Computed values

When the band of the O-H stretch of weakly hydrogen-bonded OH bonded to Si (the higher in wavenumber of 2 such; 2 modes per cell) at the reacting site before the step O-H* + SiMe2(NMe2)2 → O-SiMe(NMe2)2* + CH4 on α-cristobalite SiO2(101) with 4.9 single silanols per nm² (1.6 nm² cell) is calculated with rev-vdW-DF2 (remark: such values missed their lab check in r2SCAN+rVV10), the intensity-weighted average harmonic wavenumber is 3622 cm^-1.